Calculated properties

hybrid DFT (HSE06) gives trigonal GeAs4STe6 (space group #164) a calculated minimum vertical band gap of 0.587 eV.
Experimentally, unstrained HgGa2Se4 (thiogallate, I-4) has a smallest direct gap of 1.95 eV (300 K, optical). HSE06@PBE predicts that defect chalcopyrite HgGa2Se4 (+1% uniaxial strain along [001]) has a calculated minimum vertical band gap of 1.765 eV.
MS1 gives CsAgAu2Se2 (space group C2/m) (-0.8% biaxial strain in the (001) plane) a calculated minimum vertical band gap of 2.207 eV.
DFT (LDA) predicts that triclinic C6H6In2F2Se4 (space group #2) (at 1 GPa) has a calculated minimum vertical band gap of 2.704 eV.